Computed values

| Compound | Space group | Theory | Remark | Result |
|---|---|---|---|---|
| CaSm2CF4 | R-3m | r2SCAN | 4f moments left out | net magnetization 0.00 Bohr magnetons per atom |
| Mg7(HPO4)4(PO4)2 | P-1, no. 2 | r2SCAN | - | mass density 2.97 g/cc; formation energy with respect to competing phases -8 meV per atom; atomization energy per atom 5.24 eV atom⁻¹ |